## BaFeSn in P$\bar{1}$
r2SCAN meta-GGA results
remark: the magnetic order is undecided
net magnetization: 0.9 μB/atom

## HgAlSiSb$_3$ in P3m1
r2SCAN+rVV10 results
net magnetization: 0.0 μB/atom

## Y$_3$MoN$_5$ in I4/mcm
r2SCAN meta-GGA results
net magnetization: 0.0 μB/atom

## Na3Ni7Al6O24 in Amm2
r2SCAN meta-GGA results
remark: the magnetic order is undecided
net magnetization: 0.1 μB/atom